First-principles data

PET-OMAD-S (machine-learned potential) predicts that Ti$_3$Nb$_2$N$_5$ in No. 166 (+1.6% (10$\bar{1}$0) biaxial strain, out-of-plane dimension fixed) has a total energy per atom referenced to zero strain of 9.893 meV atom⁻¹ and an average in-plane stress (σ$_{xx}$ + σ$_{yy}$)/2 (tensile > 0) of 9.608 GPa. GGA-PBE predicts that spinel ZnIn2O4 in Fd-3m (+0.5% biaxial strain in the (001) plane) has a total energy per atom referenced to zero strain of 0.318 meV atom⁻¹ and an average in-plane stress (σ$_{xx}$ + σ$_{yy}$)/2 (tensile > 0) of 0.919 GPa. PET-OMat-S+D3(BJ) (machine-learned potential) predicts that tin disulfide in No. 227 (-0.8% uniaxial strain parallel to [111]) has a total energy per atom referenced to zero strain of 0.414 meV atom⁻¹ and a σ$_{uniaxial}$ (tensile > 0) of -0.698 GPa. MACE-MPA-0+D3(BJ) (machine-learned potential) gives ScCu$_2$InO$_4$ in No. 164 (+1% uniaxial strain parallel to [1$\bar{1}$00]) a total energy per atom referenced to zero strain of 0.614 meV atom⁻¹ and a σ$_{uniaxial}$ (tensile > 0) of 1.457 GPa.